Hf5CN4 (R-3m), interstitial Se / r2SCAN meta-GGA / M_tot(host cell + one Se atom) − M_tot(host cell) 0.00 Bohr magnetons